First-principles data

## 4H-silicon carbide (P63mc, #186), oxygen–germanium complex (O_C–Ge_Si), 4H polytype, charge 0, C1 symmetry, atom: the defect's O, with 2 Si as neighbours
r2SCAN results
ωE (stiffest axis, all other atoms clamped): 801 cm-1
single-atom vibrational frequency along the axis of intermediate stiffness with all other atoms frozen: 410 cm-1
Einstein-oscillator wavenumber ν̃_E for one atom vibrating along its axis of smallest force constant in an otherwise rigid lattice: 299 cm-1